DFT results

Compound & Symmetry & System & Theory & Remark & Formation energy [eV/atom] & measured \\
\hline
TaMoC$_{2}$ & P$\bar{3}$m1, trigonal & - & LDA & - & -0.11 & - \\
Sn$_{2}$GeSi & C2/m, monoclinic & - & GGA-PBE & - & 0.11 & - \\
LuNbO4 & P-4m2 & - & optB86b-vdW & doubtful: it includes the strain energy of another functional's geometry & -3.12 & - \\
In2MgHfSe4 & P-3m1 & - & GGA-PBE & doubtful: it includes the strain energy of another functional's geometry & -0.70 & - \\
Mn3Co3Sn2 & P4mm & - & PET-OMat-S (machine-learned potential) & not the ground state & 0.09 & - \\
In$_{2}$SeS & P$\bar{1}$, triclinic & - & r2SCAN+D3(BJ) & doubtful: it includes the strain energy of another functional's geometry & -0.69 & - \\
Ti$_{2}$VSnSe$_{8}$ & P$\bar{3}$m1, trigonal & - & vdW-DF-cx & doubtful: it includes the strain energy of another functional's geometry & -0.84 & - \\
Li$_{2}$TiTeO$_{6}$ & R3, rhombohedral & - & MACE-MPA-0+D3(BJ) (machine-learned potential) & - & -2.23 & - \\
BaSnSO$_{6}$ & F$\bar{4}$3m, cubic & - & GGA-PBE & - & -1.16 & - \\
BaSiSb$_{2}$ & P3m1, trigonal & - & MACE-MPA-0 (machine-learned potential) & - & -0.01 & - \\
ZrWTi$_{2}$N$_{4}$ & P$\bar{3}$m1, trigonal & - & PET-OMat-S (machine-learned potential) & - & -1.16 & - \\
Hg$_{3}$SeTe$_{2}$ & I$\bar{4}$m2, tetragonal & - & GGA-PBEsol & - & -0.16 & - \\
HfGeO4 & Pmn21 & - & GGA-PBEsol & - & -2.66 & - \\
LuGa2AlO6 & Cm & - & GGA-PBE & - & -2.52 & - \\
fluorite-type Al2Cu & Fm-3m & started as Fm-3m & GGA-PBEsol & - & -0.18 & Al2Cu (I4/mcm): formation enthalpy -9.75 kcal/mol (298 K) \\
Ta$_{2}$Ru$_{2}$IrCo$_{3}$ & C2/m, monoclinic & - & GGA-PBE & doubtful: it includes the strain energy of another functional's geometry & -0.23 & - \\